Computed values

1. Si(100)-2×1:Cl, with a single Cl on every dimer atom, reaction MoO2Cl2 → MoOCl* + O* + Cl* (in which further bonds part too, opening one of the surface's Si-Si bonds, with one of its O inserted into a bond of the surface), 1.18 nm² cell: r2SCAN+rVV10 (remark: this method missed its lab check on barriers; a lower path may exist; a structure isn't fully relaxed; its electronic state is in doubt; other bonds change too; the saddle may be that of another motion) activation energy from the adsorbed state 1.41 eV, apparent barrier (transition state vs. separated reactants) 1.10 eV, largest local barrier along the path, from an on-path minimum 1.70 eV
2. amorphous SiO2 with a methylated surface, used as a model of SiOCH, having 2.8 Si-CH3 and 1.4 OH per square nanometer, reaction OH* + pyrrole → NC4H4* + H2O, 1.45 nm² cell: HSE06-D3(BJ)//r2SCAN+rVV10 (remark: r2SCAN+rVV10 missed its lab check on barriers; one patch of a glass that a learned potential made; the slab may have a lower form) activation energy from the adsorbed state 2.08 eV, apparent barrier (transition state vs. separated reactants) 1.33 eV